{"compound": "Zr5Rh4Pd", "space_group": "P4/mmm", "method": "DFT-r2SCAN", "bulk modulus B_0 [GPa]": 169}